Computed values

## CeMo2SbO9 in C2/c
r2SCAN+U results
avg. Bader vol. (Ce): 17.3 Å³
avg. Bader vol. (Mo): 11.1 Å³
avg. Bader vol. (Sb): 23.2 Å³
avg. Bader vol. (O): 17.0 Å³

## HfNi2Ir in P4/mmm
r2SCAN results
avg. Bader vol. (Hf): 11.6 Å³
avg. Bader vol. (Ni): 12.1 Å³
avg. Bader vol. (Ir): 18.8 Å³